- AsCl₂Br in P1, no. 1: r2SCAN+D3(BJ) hole mass (harmonic mean over directions) 0.819 m_e
- In₂K₃Br₅ in I4/mmm, no. 139: DFT-PBEsol hole mass (harmonic mean over directions) 0.377 m_e, shear modulus (Hill average) 7.36 GPa, Young's modulus (Hill average) 19.38 GPa, elastic constant C11 27.42 GPa, elastic constant C12 19.33 GPa